Calculated properties

Q: What does SCAN give for CaZn4S5 (I-4m2)?
A: The mean electron effective mass is 0.23 electron masses.

Task: estimate the r2SCAN result for ordered Sr₀.₂₅Ca₀.₇₅S (P4/mmm) (under uniaxial strain of +1.5% in the [110] direction, other dimensions fixed).
Answer: mean distance to the nearest neighbour 2.845 Å, shortest distance from Ca to its first shell of neighbours 2.814 Å and longest distance from Ca to its first shell of neighbours 2.944 Å

Q: What does LDA give for Zr₂MoAu (P4/mmm)?
A: The density of states within about 0.2 eV of the Fermi level is 0.774 states/eV per atom and the mean Fermi velocity is 4.011 10⁵ m/s.

Task: estimate the r2SCAN result for ordered Mg₀.₈Zn₀.₂O (C2/m).
Answer: mean electron effective mass 0.35 electron masses